LDA predicts that Ta2O5 (ditantalum pentoxide) (space group Cmmm, orthorhombic) has a computed maximum gap around the Fermi energy of 2.125 eV and a computed E_LUMO − E_HOMO of 2.125 eV. In experiments on Ta2O5 (phase not stated), the band gap is 4.0 eV.